Simulation summary

Q: What does r²SCAN give for the (001) surface of KAlS2 [C2/c] (10.1 Å film)?
A: The theoretical smallest direct gap is 3.725 eV.

Q: What does r²SCAN give for Ga19Pb2N9P12 [Cm] (middle pair) (remark: doubtful: the cells may differ in a second way, such as a distortion that only some of them made, so their differences needn't come from the stated change)?
A: The interaction energy of the pair (negative for attraction) is -0.389 eV.

Task: estimate the HISS result for a freestanding sheet of InSiTe3 [C2/m] (2 layers).
Answer: electron affinity 4.40 eV

Q: What does HSE give for the orthorhombic perovskite LaYO3 (001) surface (11.7 Å film)?
A: The theoretical band gap is 4.20 eV.

Q: What does AM05 give for a neutral Cd vacancy (site 1 of 3) in Mg2Cd3Se2Te3 [Imm2] (30-atom cell) (remark: doubtful: the moment doesn't fit the electron count, so bands are partly filled on this k-mesh)?
A: The theoretical widest gap near the Fermi level is 1.192 eV and the theoretical gap between filled and empty levels is 0.000 eV.

Task: estimate the r²SCAN result for the (001) surface of Y2GeSb [Cmcm] (8.2 Å film).
Answer: theoretical band gap 0.00 eV

Task: estimate the DFT-LDA result for neutral antisite Li on the Os sublattice (LiOs) in LiOsCl6 [C2/m] (32-atom cell, from the pure elements) (remark: doubtful: it includes the strain energy of another functional's geometry).
Answer: formation energy 1.16 eV

Q: What does MACE-MPA-0 (machine-learned potential) give for MgPb4Se5 [C2/m]?
A: The lowest optical phonon at the zone centre (negative if imaginary) is 36.39 cm⁻¹.

Q: What does DFT-LDA give for the hcp Ba (10-10) surface [P6_3/mmc] (7.5 Å film)?
A: The density of states within about 0.2 eV of the Fermi level is 2.219 states/eV per atom.

Task: estimate the r²SCAN result for Ca6AuSb2 [P-62m].
Answer: volume 30.4 Å³ per atom

Task: estimate the SCAN+rVV10 result for Mg2MnI4Br2 [C2/m].
Answer: volume 31.9 Å³ per atom

Q: What does rev-vdW-DF2 give for Pb3Sn2S2Se3 [R3m]?
A: The theoretical gap between filled and empty levels is 0.000 eV.

Q: What does r²SCAN give for WCoNi2Si5 [P3m1]?
A: The formation energy is -0.25 eV per atom.

Q: What does HSE give for Pb on the Na site (PbNa) (site 2 of 2) in Na2CdTiO4 [I-4] (10% Pb)?
A: The theoretical widest gap near the Fermi level is 3.019 eV, the theoretical gap between filled and empty levels is 0.910 eV, the net spin moment of the cell is 1 μB and the largest spin moment on one atom is 0.232 μB.

Q: What does HSE06+D3(BJ) give for Te on the S site (TeS) (site 2 of 4) in BS2 [P2_1/c] (6.25% Te)?
A: The theoretical widest gap near the Fermi level is 2.866 eV and the theoretical gap between filled and empty levels is 2.866 eV.

Q: What does r²SCAN+rVV10 give for the (010) surface of BaO6Cl2 [Fdd2] (6.7 Å film)?
A: The ionization potential is 7.42 eV.